Simulation summary

SnIn2ZrO6 (space group R32, no. 155); r2SCAN meta-GGA; V/N 13.4 Å3/atom